Crystal	Space group	Case	Functional	Remark	Result
gaseous TaCl2(OH)	-	name: dichloro(hydroxo)tantalum	PBE0-D3(BJ)//ωB97X-D3(BJ)	not checked against measurements	anion vertical detachment energy (the anion is rearranged) 1.35 eV
ZrO$_2$ (Pca2₁) doped with Ti at 12.5% of the cation sublattice	-	ε = 0% (biaxial), (001) film, Zr$_{28}$Ti$_4$O$_{64}$ SQS supercell, uniform P reversal, spacer and polar layers trading places	r2SCAN+rVV10	-	mean travel of the anions relative to the cations 0.524 Å; effective charge of an anion over its travel -1.97 e
hydroxyl-covered hexagonal La$_2$O$_3$(0001) bearing 10.0 OH groups per square nanometer	-	C atom (bonded to 3 H and C) of intact adsorbed acetic acid, at a coverage of 0.83/nm²	HSE06 ΔSCF on r2SCAN+rVV10 geometries	not checked against measurements; one of several forms of this termination; the surface is metastable, as it has a lower form; at best metastable, as a reacted form is lower; a bond of the surface opens; a little less sure, as it converged slowly	core-level C 1s binding-energy shift (relative to C bonded to 3 H and C in gaseous AcOH) -2.59 eV
monoclinic zirconium(IV) oxide	P2$_1$/c	defect pair of a Cl-for-O substitution and a La-for-Zr substitution, charge -1, spin 1/2, on the O site with 3 Zr at a mean 2.09 Å, about C1 symmetry, nucleus: Zr with 7 O at 2.05 to 2.28 Å, 5.57 Å from the atom with the most spin	HSE06	-	net spin on the atom (in its Voronoi cell) 0.004 electrons; net s spin on the atom (in its PAW sphere) 0.001 electrons; net d spin on the atom (in its PAW sphere) 0.003 electrons
o-hafnium(IV) oxide	Pca2$_1$	defect pair of a Mg-for-Hf substitution and a Ta-for-Hf substitution, charge 0, spin 1/2, about C1 symmetry, nucleus: Hf with 7 O at 2.01 to 2.24 Å, 2.24 Å from the atom with the most spin	PBEsol on HSE06 geometries	this charge is never the stable one; the electron may be partly the host's own; the isotropic part lacks core polarization	isotropic ¹⁷⁷Hf hyperfine coupling a -13.0 MHz; axial ¹⁷⁷Hf hyperfine coupling b (A∥ = a + 2b) -0.40 MHz
electron-impact appearance of THF⁺ from gaseous LaCl$_3$(thf), with neutral LaCl$_3$ and 2 e⁻ as co-products	-	thf: tetrahydrofuran	B2GP-PLYP-D3(BJ)//ωB97X-D3(BJ)	not checked against measurements	thermochemical threshold energy at 0 K 10.82 eV
excess Ni atom in non-crystalline WO$_3$	-	charge state q = +2, electron chemical potential at midgap, average over the cells' most stable sites	PBEsol on r2SCAN geometries	not checked against measurements; a learned potential made the glass; the glass settled further in some cells	solution energy (against bulk Ni) -1.23 eV; solution energy (against a free Ni atom) -6.69 eV
selenium-doped SiGe (F-43m) with a dopant concentration of 7.3×10²⁰ atoms/cm³ (3.12% of the germanium replaced)	-	ordered alloy, periodically repeated neutral dopants, lattice constants fixed at the undoped r2SCAN values, no SOC	TASK on r2SCAN geometries	not checked against measurements; its carriers are neither clearly free nor bound	shift of the valence band edge on doping (aligned at the host's cores) -0.102 eV; spectral weight kept by the valence band edge 97 %; share of the valence band edge on Se 1.8 %
the reaction Rh(MeCp)(chd)* → Rh(cyclo[C(CH2)CHCHCHCH])(chd)* + H* on Rh(111) precovered with 1.3 (MeCp) per nm²	-	1.57 nm² cell, chd: 1,3-cyclohexadiene	harmonic transition-state theory on RPBE//rev-vdW-DF2	may be too fast, as any rise to the separated fragments isn't counted; the reactant is unbound in this method, so this means little	log10 of the forward rate constant in s⁻¹ (200 °C) 7.1; log10 of the forward rate constant in s⁻¹ (300 °C) 8.0; log10 of the forward rate constant in s⁻¹ (400 °C) 8.7
gaseous VH(OEt)3	-	name: triethoxohydridovanadium	r2SCAN-D4//ωB97X-D3(BJ)	not checked against measurements	vertical ionization energy 6.98 eV; adiabatic ionization energy (the cation is rearranged) 6.44 eV; vertical electron affinity 0.26 eV; adiabatic electron affinity 1.20 eV; anion vertical detachment energy 1.92 eV
WS$_2$ (tungsten(IV) sulfide)	-	S recoil, 2H polytype, bonded to 3 W, 150-atom cell at 0 K, r2SCAN+rVV10 lattice, recoil about 3° off [0001] and 47° from a bonded neighbour, impact parameter 0.2 Å to the S atom 3.1 Å ahead, single trajectory at 35.7 eV recoil energy	r2SCAN molecular dynamics	may be off, as a trajectory didn't conserve energy well	kinetic energy of the struck atom (at 3.88 fs) 32.35 eV; kinetic energy of the struck atom (at 5.51 fs) 28.98 eV; kinetic energy of the struck atom (at 8.17 fs) 22.63 eV; kinetic energy of the struck atom (at 12.33 fs) 14.36 eV; kinetic energy of the struck atom (at 18.34 fs) 2.90 eV; kinetic energy of the struck atom (at 26.39 fs) 2.00 eV
bixbyite yttrium sesquioxide	-	defect pair of a N-for-O substitution and a vacancy on the O sublattice, charge 0, C1 symmetry, local vibrational mode: the only one, mainly a stretch of Y-N	HSE06 at r2SCAN's lattice	its lab check passed, but had no case like this; may lie within the host's longitudinal optical band	harmonic wavenumber 644 cm-1
TiN(111) slab capped by a complete O plane in place of the next N plane, with one O–H bond per three capping O atoms	-	surface O atom (bonded to 3 Ti; level with the adsorbate-free surface's top heavy atom) beside intact adsorbed TaCl5, at a coverage of 1.08/nm²	r2SCAN+rVV10	an idealized termination; a bond of the surface opens	shortest bond length O-Ti 1.84 Å; longest bond length O-Ti 2.03 Å
gaseous MoO2Cl2(NHMe2)	-	name: dichloro(dimethylamine)dioxomolybdenum	binary-encounter-Bethe (BEB) theory on G0W0 levels//ωB97X-D3(BJ)	not checked against measurements	total electron-impact ionization cross section at 100 eV 22.2 Å²; total electron-impact ionization cross section at 200 eV 18.0 Å²; total electron-impact ionization cross section at 500 eV 10.7 Å²; total electron-impact ionization cross section at 1000 eV 6.52 Å²
freestanding (001)-oriented rutile GeO$_2$ (P42/mnm) film 10 cation layers thick	-	2×2 slab model with a 78 Å² cross section, 8 H$_2$O added to each of its two faces	LDA on r2SCAN+rVV10 geometries	not checked against measurements; sensitive to the arrangement of H	magnitude of the difference between its faces' vacuum levels 0.00 eV
GeSe in the amorphous state	-	reaction Ge-Se + CH3OH → Ge-OCH3 + H-Se of one molecule with one Ge-Se bond, a 2.4 Å bond chosen as representative, in a 96° Ge–Se–Ge bridge, with 2 Se and 2 Ge on the attacked Ge and 2 Ge on the leaving Se	r2SCAN+rVV10	a learned potential made the glass; the search may have missed a lower form	zero-point correction to the reaction energy (from the free gas and the empty glass) -0.07 eV
a-Ga-Zn-O (cation ratio Ga:Zn = 1:5)	-	Zn atom (bonded to 4 O at 1.92 to 2.02 Å) (the lower in coupling of 2 such), pristine, quenched model 5	r²SCAN	such values missed their lab check; a learned potential made the glass	quadrupole coupling C_Q of ⁶⁷Zn -20.2 MHz; field-gradient asymmetry η 0.56
amorphous InGaZnO4 with 6.9 OH per nm²	-	band of the C-C stretch of CH3 bonded to C (mixed with the skeletal bend at SiH2 bonded to N and O; bend of OH bonded to Ga and In; the 4th highest in wavenumber of 4 such; one mode per cell) at the reacting site before the step O-SiH2(NHtBu)* + H2O → O-SiH2(OH)* + tBuNH2 (earlier: SiH2(NHtBu)2 binds at O-H and loses NHtBu as tBuNH2), 1.2 nm² cell	rev-vdW-DF2	one small patch, and a learned potential made the glass	mean length of the stretching bonds 1.535 Å
an As dangling bond (backed by two Ga and one Al) with O in place of the As near the interface of Al2O3 on As-terminated GaAs(001)	-	1.0 Å into the GaAs from interface 2, the lower As-terminated (001) face of GaAs against Al2O3	HSE06	one site in one model; shallow levels aren't counted	stable charge across the gap of GaAs 0.00 e
Al$_3$Zr (zirconium trialuminide)	I4/mmm	unsupported nanowire of diameter 0.62 nm with its axis along [100], made, Strukturbericht D0₂₃, 7 atoms per translational repeat, stoichiometry Al$_5$Zr$_2$, at 300 K, longitudinal current	PBEsol on rescaled r2SCAN geometries	not checked against measurements	ballistic conductance 4.03 G₀; ballistic conductance per cross-sectional area 1.04 ×10¹⁵ S/m²; ratio to the bulk's ballistic conductance per area 2.36; ratio to the bulk's conductivity (at the same constant relaxation time) 1.54; share of the ballistic conductance in the majority spin channel 39 %
elementary step MoF$_6$* → MoF$_5$* + F* on O-covered Mo(110) with 10.7 preadsorbed O atoms per nm²	-	cell cross-section 1.12 nm^2	harmonic transition-state theory on RPBE//rev-vdW-DF2	the layer has a lower arrangement that the search missed; the layer rearranges into a higher form than its reference, and a lower one may exist; any barrier to entering the layer is left out	log10 of the reaction probability per collision from the gas (300 °C, if the layer doesn't block it) -5.0
hydroxylated α-Al2O3(0001), with 15.3 bridging OH per nm²	-	reaction O-H* + O-Ta(NtBu)(NEt2)2* → (O)2Ta(NtBu)(NEt2)* + HNEt2 (later ligand exchange; following O-H* + Ta(NtBu)(NEt2)3 → O-Ta(NtBu)(NEt2)2* + HNEt2; the grafted Ta is bonded to one O and two OH of the surface), 1.37 nm² cell	rev-vdW-DF2//r2SCAN+rVV10	r2SCAN+rVV10 missed its lab check on barriers; the path ends above the lowest product, and the step's own rise may be far lower	overall barrier (largest rise from any state to a later one, desorption included) 1.79 eV
cubic ZnS (F-43m) with Al/(Al+Zn) = 1.56% (4.0×10²⁰ cm⁻³)	-	without spin-orbit coupling, periodic arrangement of neutral dopant atoms, undoped bulk r2SCAN cell dimensions	LAK on r2SCAN geometries	not checked against measurements	shift of the valence band edge on doping (aligned at the host's cores) -0.025 eV; spectral weight kept by the valence band edge 96 %; share of the valence band edge on Al 0.0 %; shift of the conduction band edge on doping (aligned at the host's cores) -0.034 eV; spectral weight kept by the conduction band edge 99 %; share of the conduction band edge on Al 1.1 %
low-cristobalite SiO$_2$(101) with surface fluorine at an areal density of 4.9 nm⁻²	-	F atom (in CF2; bonded to C; one of 2 alike) of reacted CF2 (turned into CF3 (with F from the slab, on Si)), at a coverage of 0.61/nm²	r2SCAN+rVV10	other products may be lower	bond length F-C 1.35 Å; height above the adsorbate-free surface's top heavy atom 0.7 Å